r2SCAN+rVV10 run on Ag3SbO3 in P-31m finished: calculated density = 8.06 g/cc, cohesive energy per atom = 3.78 eV atom⁻¹, density of states at the Fermi energy = 0.088 per eV per atom
r2SCAN+rVV10 run on Pd2Te3 in P6_3/mmc, No. 194, NM calculation finished: calculated density = 8.56 g/cc, cohesive energy per atom = 3.62 eV atom⁻¹, density of states at the Fermi energy = 0.533 per eV per atom
r²SCAN run on K6Be4O(CO3)6 in R-3, No. 148 finished: calculated density = 2.17 g/cc, energy above the lowest-energy combination of other phases = -37 meV atom⁻¹, cohesive energy per atom = 5.51 eV atom⁻¹
r2SCAN+rVV10 run on MnTiTe2 in R-3m, No. 166 finished: calculated density = 6.12 g/cc, energy above the lowest-energy combination of other phases = 130 meV atom⁻¹, cohesive energy per atom = 3.92 eV atom⁻¹
r2SCAN+U run on TiIrF5 in P4/mmm, No. 123 finished: calculated density = 4.94 g/cc, energy above the lowest-energy combination of other phases = 204 meV atom⁻¹, density of states at the Fermi energy = 0.29 per eV per atom
r²SCAN run on CaSnO3 in Pnma finished: calculated density = 5.55 g/cc, energy above the lowest-energy combination of other phases = -24 meV atom⁻¹, cohesive energy per atom = 5.27 eV atom⁻¹ [observed: density = 5.572 g/cm³ (perovskite type, X-ray cell volume)]
r²SCAN run on Cr8GaGe3C4 in Pmm2, No. 25 finished: calculated density = 6.67 g/cc, energy above the lowest-energy combination of other phases = 1 meV atom⁻¹, cohesive energy per atom = 4.61 eV atom⁻¹, density of states at the Fermi energy = 0.42 per eV per atom
r²SCAN run on Sr2CuNiCoFeN4 in P2, No. 3 finished: calculated density = 5.64 g/cc, energy above the lowest-energy combination of other phases = 97 meV atom⁻¹, cohesive energy per atom = 4.42 eV atom⁻¹, density of states at the Fermi energy = 0.24 per eV per atom
r²SCAN run on FeCuC in C2/m, No. 12 finished: calculated density = 6.66 g/cc, energy above the lowest-energy combination of other phases = 57 meV atom⁻¹, cohesive energy per atom = 5.33 eV atom⁻¹, density of states at the Fermi energy = 0.30 per eV per atom
r2SCAN+rVV10 run on In2WO7 in I4/m, No. 87 finished: calculated density = 6.31 g/cc, energy above the lowest-energy combination of other phases = 131 meV atom⁻¹, cohesive energy per atom = 5.14 eV atom⁻¹
r²SCAN run on Sr2YAlO5 in Ima2 finished: calculated density = 5.06 g/cc, energy above the lowest-energy combination of other phases = 26 meV atom⁻¹, cohesive energy per atom = 6.19 eV atom⁻¹
r²SCAN run on CoNi5Si3 in Pnma finished: calculated density = 7.58 g/cc, energy above the lowest-energy combination of other phases = 0 meV atom⁻¹, density of states at the Fermi energy = 0.38 per eV per atom
r²SCAN run on K2LiTa3O9 in Pbam, No. 55 finished: calculated density = 6.78 g/cc, cohesive energy per atom = 6.39 eV atom⁻¹
r²SCAN run on CoBe4Ga in F-43m, No. 216 finished: calculated density = 5.20 g/cc, energy above the lowest-energy combination of other phases = -38 meV atom⁻¹, cohesive energy per atom = 3.98 eV atom⁻¹
r2SCAN+rVV10 run on Nb2S5 in P2_1/m, No. 11 finished: calculated density = 4.08 g/cc, energy above the lowest-energy combination of other phases = 29 meV atom⁻¹, cohesive energy per atom = 5.18 eV atom⁻¹, density of states at the Fermi energy = 0.31 per eV per atom
r2SCAN+rVV10 run on Sc2CHF in R-3m, No. 166 finished: calculated density = 3.42 g/cc, energy above the lowest-energy combination of other phases = 16 meV atom⁻¹, cohesive energy per atom = 5.61 eV atom⁻¹